DFT results

compound  space group  theory  remark  energy relative to the P-6m2 ordering with 25% unlike pairs [meV per atom]
HfZrN2  P-3m1  DFT-r2SCAN  doubtful: it includes the strain energy of another functional's geometry  0.009